Simulation summary

| Crystal | System | Functional | Remark | Binding energy E_b of the tungsten 4f7/2 level with respect to the Fermi energy after calibration to one experimental line [eV] | W 4f7/2 relative binding energy (substrate line set to zero) [eV] | W 4f7/2 initial-state shift vs. the substrate line [eV] | W 4f7/2 core-level shift from the substrate line (final-state part only) [eV] |
|---|---|---|---|---|---|---|---|
| pristine W(110) | surface W atom (bonded to 10 W, and to O of the adsorbate; 0.1 Å above the adsorbate-free surface's top heavy atom; one of 2 alike) beside reacted MoO2Cl2 (split into ClMoO2 (on W) and Cl (on W)), at a coverage of 0.88/nm² | r2SCAN ΔSCF on r2SCAN+rVV10 geometries | its lab check passed, but had no case like this; other products may be lower | 31.49 | 0.10 | 0.17 | -0.07 |